[rev-vdW-DF2] reaction Al(acac)Cl* → AlCl* + acac* on Al/Cu-terminated η2-CuAl(001) (axes b < c < a), acac: acetylacetonate: length of the breaking Al-O bond in the transition state = 3.40 Å, absolute value of the transition-state imaginary frequency, frozen slab = 19 cm^-1, transition-state net Bader charge of the adsorbate = -0.92 e, ZPE difference between transition state and initial state = -0.03 eV